DFT results

| Crystal | Symmetry | Method | Static dielectric constant ε$_0$ |
|---|---|---|---|
| BaSbBiO$_6$ | P312, No. 149 | r²SCAN+D3(BJ)-ATM | 10.3 |